{"compound": "Ta2Ni2InGa", "space_group": "P-4m2", "method": "r²SCAN", "bulk modulus [GPa]": 170}
{"compound": "Cu2ZnTiSe4", "space_group": "#111", "method": "r²SCAN", "bulk modulus [GPa]": 59}
{"compound": "Gd8W7Mo5O48", "space_group": "#1", "method": "r²SCAN", "bulk modulus [GPa]": 30}
{"compound": "Cs2AgAu", "space_group": "#225", "method": "r²SCAN+rVV10", "bulk modulus [GPa]": 14}
{"compound": "MnAg2", "space_group": "#129", "method": "r²SCAN", "bulk modulus [GPa]": 96}
{"compound": "TiFeCo4Si2", "space_group": "#123", "method": "r²SCAN", "bulk modulus [GPa]": 223}
{"compound": "MgBeSi2As4", "space_group": "#121", "method": "r²SCAN", "bulk modulus [GPa]": 74}
{"compound": "LiAg2SbSeS3", "space_group": "#31", "method": "r²SCAN", "bulk modulus [GPa]": 38}
{"compound": "CsZnScS3", "space_group": "Cmcm", "method": "PBEsol", "bulk modulus [GPa]": 35}
{"compound": "Cu5Zn4Al", "space_group": "#83", "method": "r²SCAN", "bulk modulus [GPa]": 136}
{"compound": "Be3Sn2P4Se", "space_group": "F222", "method": "r²SCAN", "bulk modulus [GPa]": 79}
{"compound": "Pd3SnO8", "space_group": "#6", "method": "r²SCAN", "bulk modulus [GPa]": 78}
{"compound": "AgSe", "space_group": "#205", "method": "r²SCAN", "bulk modulus [GPa]": 52}
{"compound": "MgGaAlO4", "space_group": "#74", "method": "r²SCAN", "bulk modulus [GPa]": 196}
{"compound": "YOF (yttrium oxide fluoride)", "space_group": "#13", "method": "r²SCAN", "bulk modulus [GPa]": 125}
{"compound": "HfTa2", "space_group": "P-3m1", "method": "r²SCAN+D4", "bulk modulus [GPa]": 161}
{"compound": "La2BeO4", "space_group": "#14", "method": "r²SCAN", "bulk modulus [GPa]": 124}
{"compound": "sigma-phase Ta11Al4", "method": "r²SCAN", "bulk modulus [GPa]": 186}
{"compound": "TiTaO4", "space_group": "#31", "method": "r²SCAN", "bulk modulus [GPa]": 197}
{"compound": "GeSiSe3", "space_group": "#12", "method": "r²SCAN+rVV10", "bulk modulus [GPa]": 25}
{"compound": "MgTa2O4", "space_group": "#60", "method": "r²SCAN", "bulk modulus [GPa]": 180}
{"compound": "RaIn4Se7", "space_group": "#7", "method": "r²SCAN", "bulk modulus [GPa]": 23}
{"compound": "In2GaO4", "space_group": "#227", "method": "r²SCAN+rVV10", "bulk modulus [GPa]": 163}
{"compound": "Mn4CoPd3", "space_group": "#229", "method": "r²SCAN", "bulk modulus [GPa]": 148}